DFT results

formula	symmetry	case	method	remark	result
amorphous SiO2 surface bearing 1.4 free OH groups per square nanometer	-	etch step (*O)2Si(OH)2 + H2O(g) + H2O(g) → (*O)Si(OH)3 + *OH + H2O(g) (H2O breaking the Si-O back bond, with a second H2O as the proton's relay; once the site has reacted with 1 H2O), reaction site: Si, initial bonds to O: 1.61, 1.63, 1.63 and 1.64 Å, bond broken: 1.61 Å, cell area: 1.45 nm²	HSE06-D3(BJ)//r²SCAN+rVV10 with a ωB97M-V cluster correction	not checked against measurements; one patch of a glass that a learned potential made; one site of one small amorphous model; the surface is metastable, as it has a lower form	co-adsorption energy of both molecules before reaction (negative if bound) -2.18 eV; reaction energy (from the separated reactants to the separated products) -0.42 eV; reaction energy (from the separated reactants to the adsorbed products, before desorption) -0.84 eV
monoclinic hafnium oxide	No. 14	barium–nitrogen defect pair (Ba_Hf–N_O), defect charge +3, O site with CN = 3, host d(O–Hf) = 2.04–2.14 Å	DFT (r2SCAN)	-	Bader charge of O (one atom 3.3 Å from the defect's centre) -1.34 e; Bader charge of O (one atom 3.7 Å from the defect's centre) -1.32 e; Bader charge of Hf (mean over 2 atoms 3.7 Å from the defect's centre) 2.60 e; Bader charge of O (mean over 2 atoms 4.2 Å from the defect's centre) -1.27 e; Bader charge of O (one atom 4.6 Å from the defect's centre) -1.33 e; Bader charge of O (one atom 5.4 Å from the defect's centre) -1.32 e
anatase TiO2(101) covered with 10.3 F per nm²	-	reaction TiH* + F* + SiH4(g) → TiH2* + SiH3F(g) at a top Ti atom (originally bonded to 4 O and 2 F), A = 1.16 nm² per surface cell	ωB97M-V//r²SCAN+rVV10	not checked against measurements; a state may be metastable	reaction energy of the ligand's uptake 0.38 eV
WC (tungsten carbide)	No. 187	bromine trapped by the tungsten vacancy, Br coordinated by 6 C and 2 W, vacancy formation energy included, Br referenced to Br2 gas and removed W to elemental W	DFT (r2SCAN)	not checked against measurements	solution energy (without zero-point energy) 9.53 eV; solution energy (with zero-point energy) 9.55 eV
zinc grain-boundary diffusion along the CSL Σ5 (210)[001] symmetric tilt boundary in face-centred cubic rhodium	-	-	RPBE	the same calculation in r2SCAN missed its lab check	segregation energy from its most stable site in bulk Rh (negative if bound) -0.24 eV
HfZrO4 (HZO)	No. 7	lanthanum–vacancy defect pair (La_Hf–v_O), polar orthorhombic phase, Hf and Zr in alternate (001) planes, charge -2, spin 1/2, on the O site with 2 Hf and 1 Zr at a mean 2.11 Å, about C1 symmetry, nucleus: La with 7 O at 2.33 to 2.89 Å, part of the defect, 3.53 Å from the atom with the most spin	r²SCAN on HSE06 geometries	hardly checked against measurements for such a metal; the isotropic part lacks core polarization	isotropic ¹³⁹La hyperfine coupling a -12.0 MHz; axial ¹³⁹La hyperfine coupling b (A∥ = a + 2b) 6.25 MHz
amorphous indium-gallium oxide (2:1 In:Ga)	-	O atom (bonded to 2 In and 2 Ga; to 1 In and 2 Ga without the defect; 2.59 Å from the defect) at an O vacancy holding one H (charge -1; as H on metal; the missing O was bonded to 2 In and 1 Ga; nearest metals Ga at 1.5 Å, In at 2.0 Å, In at 2.6 Å, In at 3.2 Å and Ga at 3.2 Å)	DFT (r2SCAN)	such values missed their lab check; a learned potential made the glass; it may ionize in a larger cell; metals trap two of the electrons, and in HSE06 such forms are almost never as stable as charge +1	quadrupole coupling C_Q of ¹⁷O -2.24 MHz; field-gradient asymmetry η 0.38
Si (silicon)	-	antimony–tellurium defect pair (Sb_Si–Te_Si), most favourable atomic arrangement for each defect charge	hybrid DFT (HSE06)	-	lowest principal value of the elastic dipole (positive if it expands the crystal) (charge +1, Fermi level at the valence band top) 12.4 eV; middle principal value of the elastic dipole (positive if it expands the crystal) (charge +1, Fermi level at the valence band top) 12.4 eV; highest principal value of the elastic dipole (positive if it expands the crystal) (charge +1, Fermi level at the valence band top) 18.4 eV
ZnInGaO4 (indium gallium zinc oxide)	No. 160	arsenic replacing oxygen, ordered crystal model, O site in a 1 Ga/3 Zn coordination shell, defect charge q = -1, N_def = 1×10^20 cm^-3, phonon-electron scattering omitted	r²SCAN + T-matrix and Boltzmann transport	this method missed its lab check on dopants that give free carriers; the defect's scattering is probably a little low; the change in the bonds probably reaches beyond the atoms calculated; the real, disordered material conducts heat much less well	mean phonon-defect scattering rate from the force-constant change alone (0.5 THz) 0.029 ns⁻¹; mean phonon-defect scattering rate from the force-constant change alone (1 THz) 0.59 ns⁻¹; mean phonon-defect scattering rate from the force-constant change alone (1.5 THz) 5.2 ns⁻¹; mean phonon-defect scattering rate from the force-constant change alone (2 THz) 43 ns⁻¹; mean phonon-defect scattering rate from the force-constant change alone (3 THz) 75 ns⁻¹; mean phonon-defect scattering rate from the force-constant change alone (4 THz) 77 ns⁻¹
bare (0001) β-Si3N4	-	surface N atom (bonded to 2 Si, and to Ti of the adsorbate; 0.3 Å below the adsorbate-free surface's top heavy atom; N-Si 1.70 to 1.75 Å, N-adsorbate Ti 2.13 Å; one of 2 alike) beside reacted Ti(NMe2)4 (split into C6H18N3Ti (on N and Si) and C2H6N (on Si)), θ = 0.67 nm⁻²	r²SCAN ΔSCF on r²SCAN+rVV10 geometries	its lab check passed, but had no case like this; the surface is metastable, as it has a lower form; other products may be lower	core-level N 1s binding energy (from the vacuum level of the adsorbate-free surface, calibrated to one measured line) 402.12 eV; core-level N 1s binding-energy shift (relative to the substrate's own line) -0.52 eV; initial-state part of the N 1s shift (relative to the substrate's own line) -0.04 eV; final-state (screening) part of the N 1s shift (relative to the substrate's own line) -0.48 eV
TaC (tantalum carbide)	No. 225	tensile axis ∥ [111], all other σ_ij = 0	DFT (r2SCAN)	-	distance between the Ta-C neighbours that the load stretches most (at 0% tensile strain) 2.231 Å; distance between the Ta-C neighbours that the load stretches most (at 1% tensile strain) 2.234 Å; distance between the Ta-C neighbours that the load stretches most (at 2.5% tensile strain) 2.240 Å; distance between the Ta-C neighbours that the load stretches most (at 5% tensile strain) 2.251 Å; distance between the Ta-C neighbours that the load stretches most (at 7.5% tensile strain) 2.263 Å; distance between the Ta-C neighbours that the load stretches most (at 10% tensile strain) 2.276 Å
corundum (alumina)	-	carbon–calcium defect pair (C_Al–Ca_Al), charge -3, spin 1/2, about C1 symmetry, nucleus: Al with 6 O at 1.81 to 2.04 Å, 2.78 Å from the atom with the most spin	hybrid DFT (HSE06)	-	quadrupole coupling eQVzz/h of ²⁷Al -3.31 MHz; field-gradient asymmetry η 0.77; net spin on the atom (in its Voronoi cell) 0.011 electrons; net s spin on the atom (in its PAW sphere) 0.004 electrons; net p spin on the atom (in its PAW sphere) 0.006 electrons; net d spin on the atom (in its PAW sphere) 0.002 electrons
bixbyite indium oxide	No. 206	cobalt replacing indium, In site, CN = 6 (O), d_avg = 2.18 Å, M = 1 μB (q = +1), 2 μB (q = 0), metastable at q = 0	r²SCAN + one-dimensional multiphonon theory with HSE06 coupling	a lower electronic state was found; the host also self-traps holes; from an extrapolated curve; such values missed their lab check badly, and real capture can be far faster	direct multiphonon capture cross-section at 300 K (hole capture at charge 0) 1.2e-15 cm²
reaction AlCpI2* → AlCpI* + I* on Al/Cu-terminated θ-CuAl2(101)	-	-	harmonic transition-state theory on optB88-vdW//rev-vdW-DF2	the same calculation in rev-vdW-DF2 missed its lab check on barriers; a lower minimum than the products' lies just after the saddle	log10 of the backward rate constant in s⁻¹ (300 °C, per site at unit coverages) 13.0
amorphous In-Ga-Zn oxide (In:Ga:Zn = 3:1:2)	-	Ga atom (bonded to 4 O; 3.27 Å from the defect) at two interstitial H from a split H2 (charge 0; as one H on metal and a hydroxyl; the metals nearest to either H are Zn at 1.6 Å, Zn at 1.9 Å, Ga at 2.3 Å, Zn at 2.5 Å and In at 2.7 Å)	LAK on r²SCAN geometries	such values missed their lab check; a learned potential made the glass; includes a lasting rearrangement of the glass	quadrupole coupling C_Q of ⁷¹Ga 16.9 MHz
amorphous In-Ga-Zn oxide (In:Ga:Zn = 1:4:1)	-	O atom (bonded to 2 In, 1 Ga and 1 Zn; 3.59 Å from the defect) at interstitial H (charge -1; as a hydroxyl; nearest metals Zn at 2.4 Å, Ga at 2.5 Å, In at 2.6 Å, Zn at 2.7 Å and Zn at 2.7 Å)	DFT (r2SCAN)	not checked against measurements; a learned potential made the glass; it may ionize in a larger cell; metals trap two of the electrons, and in HSE06 such forms are almost never as stable as charge +1; without the cell's charged background, about 0.2 eV higher per unit of positive charge; with the core hole its sign may differ	initial-state O 1s binding-energy shift (relative to its element's mean in the defect-free film) -0.30 eV; initial-state O 1s binding-energy shift (relative to the same atom without the defect) -0.33 eV